First-principles data

1. Ru(0001) (clean surface), (cyclopentadienyl)tris(dimethylamido)hafnium adsorbed on a full inhibitor layer of benzaldehyde (bound by benzaldehyde → C7H5O* + ½ H2; 2.5 per nm²), at a gas pressure of 10 Pa, in a 1.57 nm² simulation cell: transition-state theory on rev-vdW-DF2//r2SCAN+rVV10 (remark: not checked against measurements; with estimated vibrations) log10 of the equilibrium fractional coverage by the intact molecule, ignoring reactions (250 °C) -7.9
2. amorphous SiO2 with 4.1 OH per 100 Å² of surface, Mo(CO)6 adsorbed on a full inhibitor layer of trimethoxy(phenyl)silane (bound by SiPh(OMe)3 + H* → SiC8H11O2* + CH4O; 2.1 per nm²), at a gas pressure of 10 Pa, in a 1.45 nm² simulation cell: transition-state theory on r2SCAN+rVV10 (remark: not checked against measurements; one patch of a glass that a learned potential made; the slab has a lower form; with estimated vibrations) log10 of the equilibrium fractional coverage by the intact molecule, ignoring reactions (250 °C) -7.3
3. amorphous Si3N4 with 4.3 NH2 and 4.3 NH per nm², Mo(CO)6 adsorbed on a full inhibitor layer of butylamine (bound by BuNH2 → C4H11N*; 1.7 per nm²), less one molecule per cell,, 1.16 nm² cell, gas at 10 Pa: transition-state theory on HSE06-D3(BJ)//r2SCAN+rVV10 (remark: not checked against measurements; one patch of a glass that a learned potential made; the slab has a lower form; with estimated vibrations) log10 of the equilibrium fractional coverage by the intact molecule, ignoring reactions (250 °C) -6.6
4. amorphous Al2O3 with 7.2 OH per 100 Å² of surface, Mo(CO)6 adsorbed on a full inhibitor layer of trichloro(propyl)silane (bound by Si(nPr)Cl3 + H* → SiC3H7Cl2* + HCl; 2.7 per nm²), less one molecule per cell,, at a gas pressure of 10 Pa, in a 1.11 nm² simulation cell: transition-state theory on r2SCAN+rVV10 (remark: not checked against measurements; one patch of a glass that a learned potential made; the slab has a lower form; with estimated vibrations) log10 of the equilibrium fractional coverage by the intact molecule, ignoring reactions (250 °C) -5.4